Computed values

Task: estimate the RPBE on rescaled r2SCAN geometries result for a free-standing (100) nanofilm (thickness 1.83 nm) of cubic Nb (space group #229) (11 monolayers) (remark: not checked against measurements).
Answer: excess energy over the bulk crystal (0 K) 0.267 eV/atom and excess energy per nominal surface area (0 K) 2.11 J/m²

Task: estimate the LAK on r2SCAN geometries result for an In atom (bonded to 6 O at 2.06 to 2.47 Å) in amorphous mixed oxide of indium, gallium and zinc in the atomic proportions 4:1:1 (pristine structure from quench run 4) (remark: such values missed their lab check, which had only other elements; a learned potential made the glass).
Answer: quadrupole coupling C_Q of ¹¹⁵In 205 MHz

Q: What does transition-state theory on ωB97M-V//r2SCAN+rVV10 give for the reaction Si-H* + SiH3Me → Si-SiH2Me* + H2 (SiH3Me = methylsilane) on Si₀.₅Ge₀.₅(100)(2×1) at 1 ML H coverage (one H on each dimer atom) (supercell area 1.22 nm², p_gas = 10 Pa) (remark: r2SCAN+rVV10 missed its lab check on sticking probabilities; one random arrangement of the alloy; other bonds change too; with estimated vibrations)?
A: The log10 of the net rate per site in s⁻¹, ignoring competing reactions (150 °C) is -25.7, the log10 of the net rate per site in s⁻¹, ignoring competing reactions (250 °C) is -20.6, the log10 of the net rate per site in s⁻¹, ignoring competing reactions (350 °C) is -17.1 and the log10 of the net rate per site in s⁻¹, ignoring competing reactions (450 °C) is -14.5.

Task: estimate the r2SCAN-D4//ωB97X-D3(BJ) result for cleavage of the Mo(CO)–H bond in gas-phase MoH(CO) (remark: not checked against measurements).
Answer: bond dissociation energy at 0 K 2.70 eV